Relaxed structures from a DFT study of these cases:
- an In dangling bond (backed by two P and one O) with added F near the interface of Al2O3 on In-terminated InP(001)
- an In dangling bond (backed by two P and one O) near the interface of Al2O3 on In-terminated InP(001)

They can include metastable forms and reference structures, such as a clean host or a free molecule. Learned potentials proposed many of the starting structures, and made any amorphous part.

A periodic cell (Al58FHIn56O98P48, charge +2), relaxed in r2SCAN:
262
Lattice="11.8136 0 0 0 11.8136 0 0.3338 0.4991 31.6408" pbc="T T T"
In 0.502 0.147 0.047
In 8.984 3.028 0.12
In 11.514 6.267 0.149
O 7.87 10.866 0.098
In 2.739 3.283 0.186
In 6.04 0.052 0.401
In 8.896 9.222 0.839
In 2.929 9.089 0.992
P 4.504 4.744 1.533
P 7.4 1.776 1.694
P 10.276 4.633 1.688
P 1.535 1.713 1.822
P 1.351 7.403 1.837
P 7.305 7.483 1.755
P 10.622 10.769 1.828
P 4.546 10.643 2.039
In 5.885 3.28 3.128
In 8.955 0.3 3.178
In 11.807 3.196 3.177
In 3.056 6.065 3.204
In 8.843 6.093 3.233
In 11.839 9.106 3.285
In 2.963 0.328 3.38
In 5.973 8.988 3.353
P 4.526 1.788 4.737
P 10.351 1.771 4.741
P 1.53 4.625 4.682
P 7.37 4.648 4.73
P 10.346 7.586 4.705
P 7.49 10.576 4.677
P 4.41 7.584 4.772
P 1.53 10.554 4.78
In 5.989 0.233 6.168
In 11.829 0.253 6.19
In 2.993 3.195 6.22
In 8.87 3.21 6.223
In 5.932 6.132 6.229
In 11.871 6.128 6.165
In 8.915 9.094 6.2
In 2.987 9.095 6.266
P 1.511 1.713 7.68
P 7.421 1.71 7.696
P 4.452 4.669 7.706
P 10.377 4.684 7.673
P 1.493 7.606 7.694
P 7.415 7.636 7.676
P 4.492 10.594 7.675
P 10.373 10.576 7.681
In 2.994 0.24 9.167
In 8.905 0.237 9.177
In 5.945 3.195 9.178
In 11.848 3.197 9.162
In 2.978 6.141 9.185
In 8.905 6.165 9.161
In 5.943 9.107 9.177
In 11.832 9.095 9.174
P 4.462 1.726 10.641
P 10.381 1.72 10.643
P 7.422 4.697 10.633
P 4.47 7.611 10.64
P 1.489 10.587 10.63
P 7.422 10.578 10.646
P 1.485 4.689 10.652
P 10.373 7.619 10.663
In 5.973 0.277 12.129
In 2.975 3.206 12.114
In 8.921 3.233 12.111
In 2.943 9.07 12.086
In 8.881 9.09 12.14
In 11.841 0.242 12.161
In 11.835 6.144 12.188
In 5.96 6.16 12.16
P 4.445 10.558 13.476
P 1.487 1.774 13.595
P 7.449 1.786 13.579
P 4.46 4.663 13.592
P 1.495 7.649 13.637
P 10.318 10.584 13.611
P 10.373 4.65 13.661
P 7.456 7.607 13.652
In 3.022 0.248 14.951
In 5.953 9.196 15.008
In 8.905 0.319 15.108
In 5.921 3.187 15.1
In 2.956 6.099 15.087
In 11.738 9.066 15.123
In 11.85 3.199 15.208
In 8.921 6.105 15.196
P 4.583 7.574 16.436
P 1.411 10.717 16.386
P 4.613 1.501 16.468
P 7.226 10.825 16.482
P 1.498 4.726 16.63
P 10.466 1.608 16.687
P 7.382 4.626 16.664
P 10.429 7.522 16.709
In 2.865 8.987 17.485
In 8.774 9.175 17.585
In 3.013 2.983 17.694
In 8.837 3.001 18.035
In 6.263 6.478 18.029
In 0.407 0.36 18.268
O 1.36 7.826 18.366
In 6.011 0.394 18.535
In 11.944 6.072 18.518
F 10.091 4.626 18.615
O 7.245 8.164 18.619
O 1.496 2.034 18.801
O 7.806 1.479 19.127
O 4.438 3.297 19.161
O 2.58 10.079 19.3
O 8.566 10.29 19.386
O 3.473 6.016 19.647
O 4.224 0.669 19.74
Al 1.207 8.884 19.755
O 5.575 10.275 19.811
O 0.77 4.62 19.956
Al 4.626 4.798 20.011
O 6.125 5.778 20.001
Al 7.085 9.334 19.96
O 11.323 9.319 19.973
O 11.536 11.766 20.157
Al 1.097 2.925 20.264
Al 3.884 10.818 20.302
Al 10.061 10.678 20.355
O 11.653 6.941 20.642
Al 4.33 2.205 20.764
Al 7.947 1.429 20.956
O 11.356 2.482 20.971
O 6.215 2.142 21.099
Al 3.09 6.788 21.126
O 2.208 8.274 21.095
O 2.578 2.913 21.246
O 9.499 0.467 21.338
Al 0.437 5.513 21.428
O 7.108 8.25 21.401
Al 10.879 8.34 21.514
O 8.506 3.091 21.632
O 4.739 3.991 21.595
Al 6.184 6.71 21.564
O 9.502 9.575 21.638
Al 11.328 0.829 21.841
O 3.112 10.62 21.963
Al 10.227 3.277 22.12
Al 6.645 3.668 22.11
O 2.111 5.648 22.137
O 4.521 6.909 22.148
O 7.273 11.93 22.114
O 4.241 1.122 22.338
O 10.897 4.897 22.41
O 1.207 0.907 22.548
Al 3.032 4.063 22.606
O 6.884 5.425 22.57
O 9.79 7.39 22.642
Al 2.105 9.225 22.612
Al 8.404 8.58 22.71
O 0.284 9.053 22.664
Al 5.918 1.034 22.803
Al 8.906 11.503 23.016
Al 2.807 12.097 23.002
O 10.796 11.465 23.23
O 10.932 2.275 23.409
O 6.463 2.652 23.545
Al 10.194 6.025 23.656
O 1.56 3.725 23.761
O 2.838 8.092 23.786
O 4.111 4.733 23.873
O 8.483 9.985 23.891
Al 1.012 2.032 23.962
Al 3.769 6.55 23.972
O 7.543 7.701 24.04
Al 11.728 10.217 23.98
O 8.76 1.12 24.141
O 1.747 10.33 24.221
Al 7.181 6.004 24.262
O 2.747 1.226 24.537
O 8.884 5.185 24.45
O 6.097 0.419 24.576
O 11.675 6.365 24.591
Al 7.26 1.736 24.801
Al 1.128 5.098 24.878
O 5.258 6.813 24.883
Al 10.233 1.624 25.082
Al 8.122 8.95 25.316
Al 2.364 8.973 25.25
O 12.018 1.425 25.405
Al 4.987 4.572 25.398
O 6.732 4.747 25.429
O 2.571 5.937 25.392
O 10.952 9.557 25.412
O 6.316 9.559 25.602
O 9.398 7.585 25.76
Al 8.461 4.119 25.899
Al 11.324 7.765 25.876
O 10.155 3.305 25.963
Al 3.652 1.397 26.055
O 4.564 2.968 26.132
Al 5.37 8.151 26.061
Al 6.035 11.238 26.051
O 7.761 2.49 26.256
O 1.208 8.315 26.384
O 3.695 8.747 26.366
O 9.687 0.46 26.478
O 0.995 4.273 26.459
O 4.525 11.813 26.74
O 8.554 9.716 26.921
Al 10.229 10.515 26.885
Al 0.716 0.969 26.99
O 4.466 5.321 27.03
Al 2.586 5.077 27.146
Al 11.361 3.582 27.235
O 11.063 6.527 27.192
Al 9.298 6.635 27.24
O 12.029 11.167 27.234
O 2.354 1.439 27.303
O 6.538 7.451 27.257
O 8.626 5.033 27.442
O 6.895 12.077 27.404
Al 8.385 1.276 27.582
Al 2.57 8.08 27.748
Al 4.786 3.639 27.895
O 11.511 1.99 28.048
O 1.905 6.417 28.112
Al 5.529 6.319 28.272
Al 7.647 8.842 28.275
O 3.041 3.786 28.384
O 10.79 9.415 28.422
Al 12.063 6.125 28.545
O 4.134 7.548 28.545
Al 5.35 12.163 28.52
O 4.859 2.069 28.627
O 6.141 4.615 28.649
O 8.827 7.459 28.673
O 6.097 9.684 28.668
O 8.569 2.662 28.77
O 11.633 4.426 28.82
Al 0.388 10.358 28.764
Al 3.04 1.914 28.928
Al 7.869 4.241 28.902
O 1.978 9.518 28.858
O 9.184 12.099 29.02
O 3.656 11.944 29.335
Al 10.622 1.214 29.404
Al 5.154 8.552 29.58
Al 10.012 8.38 29.68
O 11.472 7.107 29.802
O 8.476 9.526 29.806
O 6.096 7.083 29.939
O 11.774 11.71 29.89
Al 2.998 10.5 29.968
Al 8.005 11.195 29.976
O 6.416 12.035 30.006
O 1.739 2.164 30.165
Al 0.544 3.489 30.159
O 8.115 4.824 30.613
O 10.902 2.465 30.729
O 4.152 9.375 30.722
H 4.323 2.978 30.907
O 1.254 4.732 31.199
O 10.369 8.402 31.445
O 2.098 10.841 31.438
In 6.791 6.194 31.631

A periodic cell (Al58FHIn56O98P48), relaxed in r2SCAN:
262
Lattice="11.8136 0 0 0 11.8136 0 0.3338 0.4991 31.6408" pbc="T T T"
In 6.446 5.705 0.01
In 0.493 0.145 0.071
O 7.876 10.86 0.105
In 8.981 3.054 0.158
In 2.748 3.301 0.224
In 11.511 6.282 0.168
In 6.05 0.048 0.422
In 8.903 9.225 0.883
In 2.916 9.092 0.997
P 4.508 4.745 1.545
P 7.402 1.776 1.703
P 10.282 4.643 1.701
P 1.532 1.71 1.823
P 1.351 7.403 1.843
P 7.302 7.482 1.761
P 10.629 10.77 1.847
P 4.54 10.636 2.034
In 5.881 3.267 3.144
In 8.952 0.292 3.195
In 11.805 3.184 3.192
In 3.053 6.06 3.216
In 8.832 6.085 3.25
In 11.839 9.099 3.305
In 2.959 0.317 3.388
In 5.959 8.978 3.364
P 4.528 1.764 4.742
P 10.354 1.754 4.75
P 1.535 4.603 4.684
P 7.369 4.627 4.738
P 10.349 7.565 4.71
P 7.492 10.553 4.678
P 4.41 7.565 4.782
P 1.536 10.539 4.789
In 5.986 0.203 6.166
In 11.824 0.223 6.196
In 2.988 3.165 6.219
In 8.864 3.181 6.228
In 5.927 6.103 6.234
In 11.87 6.098 6.16
In 8.91 9.066 6.199
In 2.981 9.071 6.273
P 1.512 1.675 7.681
P 7.422 1.668 7.698
P 4.455 4.627 7.707
P 10.383 4.646 7.671
P 1.494 7.563 7.694
P 7.418 7.6 7.678
P 10.374 10.536 7.683
P 4.497 10.559 7.676
In 8.909 6.123 9.146
In 2.993 0.198 9.155
In 8.901 0.189 9.17
In 5.937 3.145 9.169
In 11.84 3.147 9.155
In 2.973 6.091 9.173
In 11.825 9.038 9.162
In 5.94 9.064 9.164
P 4.463 1.67 10.643
P 10.386 1.658 10.643
P 1.49 4.626 10.65
P 7.432 4.641 10.616
P 4.473 7.555 10.629
P 1.502 10.517 10.611
P 7.42 10.524 10.644
P 10.372 7.563 10.669
In 5.966 0.214 12.116
In 2.963 3.135 12.104
In 8.912 3.17 12.088
In 5.966 6.1 12.122
In 2.952 9.008 12.066
In 8.865 9.026 12.126
In 11.845 11.962 12.125
In 11.838 6.075 12.166
P 4.457 10.477 13.483
P 1.503 1.651 13.575
P 7.448 1.718 13.568
P 4.471 4.605 13.566
P 10.383 4.569 13.645
P 1.5 7.585 13.628
P 10.309 10.514 13.595
P 7.429 7.547 13.655
In 3.013 6.075 15.039
In 5.938 9.124 15.035
In 3.011 11.939 14.951
In 8.94 0.292 15.09
In 11.772 2.986 15.143
In 5.914 3.121 15.059
In 8.898 6.018 15.132
In 11.707 8.979 15.079
P 4.639 1.395 16.444
P 1.593 4.498 16.443
P 1.396 10.581 16.395
P 4.551 7.534 16.518
P 7.293 10.732 16.479
P 7.384 4.55 16.643
P 10.556 1.395 16.72
P 10.422 7.409 16.67
In 2.797 8.9 17.627
In 8.838 9.115 17.596
In 3.065 2.848 17.669
In 8.886 2.849 17.861
In 6.322 6.433 17.995
In 0.192 5.744 18.12
In 6.074 0.341 18.45
O 1.286 7.625 18.397
F 10.171 4.504 18.456
O 7.297 8.108 18.642
In 1.049 11.725 18.656
O 1.56 1.931 18.85
O 7.808 1.462 19.116
O 4.441 3.324 19.151
O 2.678 10.327 19.213
O 8.578 10.261 19.41
O 3.492 6.057 19.651
O 4.336 0.708 19.758
O 5.609 10.246 19.823
O 0.735 4.648 19.904
Al 0.815 8.292 19.906
Al 7.107 9.311 19.942
Al 4.633 4.824 19.99
O 6.142 5.785 20.001
O 11.15 9.234 19.98
Al 1.112 2.932 20.228
Al 3.976 10.868 20.31
O 11.63 11.661 20.304
Al 10.048 10.708 20.365
Al 4.375 2.247 20.747
Al 7.965 1.458 20.93
O 11.742 7.066 20.878
O 11.395 2.486 20.977
O 2.239 8.339 21.002
O 6.248 2.193 21.113
Al 3.126 6.836 21.123
O 2.583 2.954 21.23
O 9.532 0.509 21.317
Al 0.464 5.514 21.407
O 7.122 8.267 21.42
Al 6.198 6.721 21.549
O 8.53 3.119 21.635
O 4.749 4.028 21.586
Al 10.794 8.441 21.66
O 9.468 9.713 21.761
Al 11.363 0.834 21.858
O 3.166 10.662 21.965
Al 10.25 3.287 22.104
Al 6.684 3.7 22.108
O 2.136 5.673 22.107
O 7.295 11.965 22.105
O 4.544 6.953 22.152
O 4.262 1.179 22.344
O 10.889 4.933 22.37
Al 2.117 9.283 22.547
O 1.236 0.933 22.572
Al 3.055 4.092 22.585
O 6.903 5.459 22.578
O 9.729 7.446 22.691
O 0.292 9.152 22.667
Al 5.946 1.082 22.789
Al 8.336 8.644 22.767
Al 8.923 11.504 23.001
Al 2.843 12.137 23.013
O 10.805 11.53 23.287
O 10.958 2.323 23.419
O 6.486 2.695 23.552
Al 10.193 6.042 23.639
O 1.571 3.767 23.749
O 2.818 8.119 23.733
O 4.116 4.766 23.869
Al 1.033 2.071 23.969
Al 3.767 6.582 23.965
O 8.439 10.035 23.953
Al 11.768 10.296 24.017
O 8.775 1.147 24.123
O 7.514 7.739 24.088
O 1.782 10.381 24.221
Al 7.186 6.033 24.273
O 2.769 1.272 24.546
O 8.89 5.218 24.455
O 6.109 0.45 24.567
O 11.669 6.391 24.575
Al 7.282 1.759 24.791
Al 1.132 5.13 24.871
O 5.244 6.839 24.893
Al 10.249 1.638 25.066
Al 2.368 8.99 25.216
O 12.037 1.449 25.408
Al 4.992 4.606 25.396
O 6.738 4.781 25.438
O 2.569 5.979 25.38
Al 8.108 8.98 25.361
O 10.96 9.591 25.412
O 6.306 9.589 25.631
O 9.401 7.621 25.779
Al 8.472 4.14 25.903
Al 11.322 7.795 25.875
O 10.166 3.329 25.957
Al 6.037 11.275 26.046
Al 3.661 1.431 26.07
O 4.572 3.001 26.129
Al 5.367 8.174 26.075
O 7.771 2.513 26.248
O 3.689 8.771 26.339
O 1.003 4.299 26.448
O 1.211 8.339 26.355
O 9.692 0.48 26.469
O 4.529 11.841 26.738
O 8.559 9.746 26.946
Al 10.232 10.542 26.894
Al 0.723 0.995 26.999
O 4.466 5.349 27.026
Al 2.59 5.104 27.147
Al 11.37 3.604 27.233
O 11.075 6.55 27.19
O 12.033 11.192 27.237
O 2.36 1.464 27.313
Al 9.308 6.657 27.251
O 6.554 7.468 27.253
O 8.638 5.054 27.445
O 6.899 12.104 27.4
Al 8.393 1.296 27.579
Al 2.572 8.112 27.729
Al 4.79 3.663 27.892
O 11.504 2.01 28.041
O 1.907 6.45 28.1
Al 5.54 6.338 28.27
Al 7.654 8.864 28.295
O 3.047 3.813 28.377
O 10.803 9.43 28.421
O 4.145 7.58 28.513
Al 5.363 12.187 28.53
O 4.862 2.09 28.616
O 6.149 4.634 28.633
Al 12.07 6.148 28.553
O 8.834 7.477 28.684
O 6.1 9.694 28.675
O 8.57 2.681 28.755
O 11.651 4.445 28.814
O 1.986 9.545 28.839
Al 0.392 10.384 28.771
Al 3.045 1.94 28.946
Al 7.876 4.258 28.91
O 9.193 12.12 29.017
O 3.67 11.962 29.34
Al 10.626 1.242 29.412
Al 5.153 8.562 29.582
Al 10.019 8.403 29.692
O 11.473 7.123 29.809
O 8.487 9.549 29.799
O 6.085 7.087 29.937
O 11.771 11.731 29.891
Al 3.005 10.516 29.968
Al 8.023 11.217 29.99
O 6.432 12.057 30.009
O 1.72 2.17 30.147
Al 0.546 3.507 30.172
O 8.111 4.834 30.616
O 10.892 2.496 30.724
O 4.143 9.378 30.715
H 4.27 2.983 30.872
O 1.266 4.752 31.195
O 10.377 8.431 31.447
O 2.088 10.842 31.424

A periodic cell (Al58FHIn56O98P48), relaxed in r2SCAN:
262
Lattice="11.8136 0 0 0 11.8136 0 0.3338 0.4991 31.6408" pbc="T T T"
In 6.448 5.715 0.002
In 0.505 0.137 0.072
In 8.984 3.057 0.149
O 7.9 10.863 0.112
In 2.755 3.313 0.226
In 11.511 6.292 0.164
In 6.068 0.043 0.434
In 8.924 9.232 0.903
In 2.931 9.084 0.998
P 4.519 4.754 1.545
P 7.415 1.782 1.703
P 10.29 4.645 1.694
P 1.546 1.714 1.82
P 1.359 7.402 1.844
P 7.314 7.487 1.757
P 10.648 10.78 1.855
P 4.551 10.633 2.034
In 5.898 3.278 3.142
In 8.971 0.307 3.2
In 11.822 3.193 3.187
In 3.07 6.069 3.219
In 8.848 6.093 3.247
In 0.049 9.107 3.308
In 2.977 0.327 3.385
In 5.977 8.985 3.366
P 4.549 1.774 4.737
P 1.555 4.611 4.682
P 7.388 4.638 4.735
P 10.367 7.577 4.706
P 7.511 10.564 4.675
P 10.375 1.767 4.75
P 4.429 7.575 4.784
P 1.557 10.551 4.788
In 6.011 0.219 6.164
In 11.85 0.238 6.196
In 3.014 3.177 6.216
In 8.889 3.199 6.229
In 0.084 6.117 6.154
In 5.954 6.117 6.234
In 8.935 9.082 6.198
In 3.007 9.088 6.273
P 1.541 1.69 7.679
P 7.447 1.685 7.695
P 4.483 4.639 7.703
P 10.415 4.666 7.662
P 1.517 7.585 7.692
P 7.447 7.615 7.676
P 4.524 10.578 7.673
P 10.399 10.554 7.683
In 11.873 3.17 9.148
In 8.954 6.149 9.14
In 3.025 0.218 9.156
In 8.932 0.214 9.17
In 5.968 3.163 9.171
In 3.006 6.113 9.16
In 5.972 9.087 9.159
In 11.854 9.064 9.167
P 4.492 1.691 10.649
P 10.42 1.688 10.637
P 1.525 4.651 10.637
P 7.487 4.654 10.599
P 4.506 7.573 10.615
P 1.53 10.547 10.616
P 7.451 10.548 10.637
P 10.406 7.588 10.677
In 6.005 0.235 12.117
In 11.879 0.194 12.13
In 2.996 3.171 12.101
In 8.959 3.198 12.098
In 6.033 6.13 12.086
In 2.978 9.02 12.052
In 8.902 9.068 12.13
In 11.885 6.095 12.165
P 4.561 4.619 13.525
P 4.483 10.49 13.464
P 1.511 1.727 13.595
P 7.499 1.733 13.568
P 1.53 7.613 13.631
P 7.468 7.571 13.638
P 10.35 10.561 13.591
P 10.416 4.617 13.659
In 3.032 11.975 14.9
In 3.129 6.125 14.959
In 5.985 9.147 15.013
In 8.976 0.312 15.114
In 5.99 3.154 15.062
In 11.679 8.972 15.09
In 11.734 3.025 15.192
In 8.997 6.133 15.164
P 1.393 10.646 16.343
P 4.761 1.317 16.384
P 1.825 4.41 16.352
P 4.589 7.567 16.53
P 7.337 10.722 16.48
P 7.49 4.557 16.623
P 10.535 7.42 16.741
P 10.548 1.444 16.786
In 3.16 2.653 17.642
In 2.902 9.087 17.56
In 8.889 9.09 17.57
In 6.408 6.406 17.946
In 8.857 2.833 18.023
In 1.518 5.712 18.374
O 1.443 7.764 18.389
In 6.102 12.076 18.451
O 7.325 8.093 18.619
In 0.963 11.738 18.616
O 1.582 1.912 18.846
O 7.758 1.395 19.167
O 4.408 3.324 19.156
O 2.645 10.38 19.219
F 9.584 4.082 19.419
O 8.559 10.254 19.399
O 3.284 5.963 19.677
O 4.356 0.708 19.755
O 5.583 10.213 19.802
O 0.752 4.577 19.947
Al 0.83 8.35 19.891
Al 7.102 9.285 19.916
Al 4.58 4.811 20
O 5.993 5.868 19.956
O 11.144 9.232 19.958
Al 1.117 2.859 20.257
Al 3.961 10.878 20.314
O 11.593 11.655 20.299
Al 10.017 10.696 20.363
Al 4.371 2.233 20.765
O 11.806 7.073 20.859
Al 7.923 1.433 20.971
O 11.399 2.443 20.991
O 2.253 8.359 21.002
O 6.217 2.199 21.151
Al 3.056 6.831 21.194
O 9.498 0.486 21.34
O 2.581 2.905 21.256
Al 0.408 5.494 21.409
O 7.105 8.252 21.406
Al 6.171 6.718 21.538
O 4.705 4.039 21.59
Al 10.797 8.417 21.635
O 9.465 9.677 21.741
O 8.473 3.054 21.754
Al 11.332 0.812 21.875
O 3.159 10.656 21.973
Al 10.214 3.268 22.058
O 2.087 5.647 22.137
O 4.512 6.91 22.131
O 7.255 11.95 22.136
Al 6.694 3.674 22.157
O 4.24 1.16 22.355
O 10.852 4.912 22.363
O 1.212 0.901 22.585
Al 3.03 4.065 22.602
O 6.875 5.451 22.564
Al 2.107 9.286 22.557
O 9.732 7.421 22.668
Al 8.337 8.625 22.747
O 0.283 9.149 22.652
Al 5.911 1.068 22.828
Al 8.894 11.503 23.022
Al 2.823 12.121 23.024
O 10.777 11.514 23.302
O 10.928 2.309 23.408
O 6.419 2.686 23.604
Al 10.163 6.021 23.636
O 2.803 8.093 23.725
O 1.553 3.741 23.759
O 4.095 4.738 23.891
O 8.434 10.016 23.939
Al 0.997 2.053 23.966
Al 3.746 6.553 24.006
Al 11.747 10.275 24.012
O 8.74 1.134 24.147
O 7.519 7.727 24.071
O 1.766 10.354 24.221
Al 7.136 6.035 24.273
O 8.855 5.215 24.456
O 6.081 0.432 24.596
O 2.75 1.238 24.56
O 11.643 6.368 24.572
Al 7.251 1.745 24.823
Al 1.108 5.114 24.871
O 5.252 6.858 24.859
Al 10.225 1.634 25.065
Al 2.349 8.963 25.212
Al 8.102 8.965 25.348
O 12.013 1.443 25.411
Al 4.988 4.5 25.391
O 6.715 4.764 25.433
O 2.541 5.974 25.379
O 10.946 9.572 25.41
O 6.302 9.573 25.624
O 9.387 7.608 25.779
Al 8.454 4.136 25.9
Al 11.302 7.775 25.873
O 10.149 3.325 25.958
Al 3.645 1.375 26.082
O 4.574 2.93 26.145
Al 5.359 8.165 26.068
Al 6.032 11.249 26.07
O 7.755 2.511 26.267
O 3.674 8.746 26.33
O 0.991 4.282 26.448
O 1.193 8.317 26.354
O 9.679 0.473 26.475
O 4.518 11.796 26.764
O 8.544 9.737 26.936
Al 10.219 10.532 26.891
Al 0.705 0.98 26.997
O 4.453 5.303 26.995
Al 2.577 5.08 27.146
Al 11.356 3.591 27.235
O 11.057 6.531 27.19
O 6.541 7.445 27.238
O 12.021 11.176 27.23
O 2.346 1.43 27.322
Al 9.29 6.646 27.251
O 8.615 5.046 27.445
O 6.892 12.094 27.413
Al 8.386 1.29 27.592
Al 2.556 8.088 27.724
Al 4.776 3.63 27.901
O 11.493 1.998 28.041
O 1.892 6.428 28.098
Al 5.529 6.314 28.25
Al 7.636 8.859 28.286
O 3.034 3.788 28.373
O 10.785 9.423 28.419
O 4.131 7.546 28.498
Al 5.354 12.156 28.548
O 4.852 2.063 28.637
O 6.131 4.614 28.631
Al 12.053 6.133 28.553
O 6.067 9.677 28.644
O 8.818 7.472 28.68
O 8.555 2.673 28.769
O 11.641 4.43 28.816
O 1.973 9.523 28.835
Al 0.382 10.37 28.766
Al 7.861 4.249 28.911
Al 3.034 1.91 28.953
O 9.195 12.115 29.025
Al 10.632 1.23 29.42
O 3.659 11.937 29.353
Al 5.137 8.539 29.564
Al 10.002 8.399 29.689
O 11.453 7.111 29.806
O 8.461 9.542 29.791
O 6.079 7.074 29.92
O 11.776 11.717 29.89
Al 2.991 10.489 29.969
Al 8.032 11.213 30.002
O 6.43 12.025 30.023
O 1.713 2.154 30.151
Al 0.547 3.499 30.175
O 8.105 4.835 30.612
O 10.894 2.488 30.727
O 4.131 9.347 30.706
H 4.269 3.003 30.862
O 1.27 4.749 31.188
O 10.381 8.448 31.438
O 2.084 10.82 31.43
